crystal, symmetry, system, theory, theoretical minimum vertical band gap [eV]
Zn3AgKO4, Cm, (010) plane strained biaxially by +2.4%, DFT (PBEsol), 0.220